Calculated properties

| Formula | Symmetry | Case | Method | Distance between Bi and its nearest neighbor W in the 0 charge state [Å] | Bismuth displacement from the lattice site in the 0 charge state [Å] |
|---|---|---|---|---|---|
| 2H-WSe2 | P63/mmc | Bi on Se's site | DD-RSH-CAM | 2.83 | 0.41 |